Simulation summary

| Compound | Case | Functional | Remark | Result |
|---|---|---|---|---|
| unsupported (111) nanosheet comprising 6 cationic layers of orthorhombic Pca21-ZrO₂ | polar axis along c, 1×2 cell, OH⁻ added to the positive face and H⁺ to the negative face, 2 of each per 92 Å² cell | r2SCAN on r2SCAN+rVV10 geometries | not checked against measurements; sensitive to the arrangement of H | difference in vacuum energy level, positively poled face minus negatively poled face 0.26 eV |
| unsupported (111) nanosheet comprising 5 cationic layers of orthorhombic Pca21-Hf₀.₅Zr₀.₅O₂ | polarization along c, alternating Hf and Zr planes, 2 O replaced by NH per 45 Å² cell on each surface | r2SCAN+rVV10 | not checked against measurements; sensitive to the arrangement of H | difference in vacuum energy level, positively poled face minus negatively poled face -1.49 eV; Δ(E_vac − E_VBM) relative to the bare film (bulk VBM, mean of the two faces) -1.13 eV |
| unsupported (001) nanosheet comprising 8 cationic layers of orthorhombic Pca21-HfO₂ | polar axis: c, cell area: 26 Å², adsorbed H₂O: 2 per face, H⁺ moved from positive to negative face: 1 | HSE06 on r2SCAN+rVV10 geometries | not checked against measurements; sensitive to the arrangement of H | difference in vacuum energy level, positively poled face minus negatively poled face 1.09 eV |
| (0001) slab in vacuum with 2 cation layers cleaved from bulk wurtzite GaN (space group P6_3mc) | 2×2 slab, positive and negative faces covered with OH⁻ and H⁺, respectively, at 3 per 35 Å² each | LDA on r2SCAN+rVV10 geometries | not checked against measurements; sensitive to the arrangement of H | difference in vacuum energy level, positively poled face minus negatively poled face 2.32 eV |
| (0001) slab in vacuum with 6 cation layers cleaved from bulk wurtzite AlN (space group P6_3mc) | uncovered surfaces | r2SCAN+rVV10 | not checked against measurements; unsure, as the film's gap is nearly or fully closed in r2SCAN+rVV10; it may have no barrier to the lower form; only metastable | difference in vacuum energy level, positively poled face minus negatively poled face -1.85 eV |